According to HSE06, the aluminum–vacancy pair (V$_\text{Si}$–Al$_\text{Si}$) in diamond cubic Si in Fd-3m, #227 (charge -2, spin 1/2, about C2h symmetry, nucleus: Si with 3 Si at 2.35 to 2.41 Å and 1 Al at 2.74 Å, with the most spin, mean of 4 alike) has a net spin on the atom (in its Voronoi cell) of 0.140 electrons, a net s spin on the atom (in its PAW sphere) of 0.018 electrons and a net p spin on the atom (in its PAW sphere) of 0.051 electrons.